Q: What does r²SCAN give for LaCuZnGa2 (I-4m2) (remark: without LO-TO splitting)?
A: The top zone-centre optical mode is 207 cm^-1.

Q: What does LDA+SOC give for Ni3Sn (P63/mmc)?
A: The electronic DOS in a window of about ±0.2 eV centered on the Fermi energy is 0.584 states/eV per atom.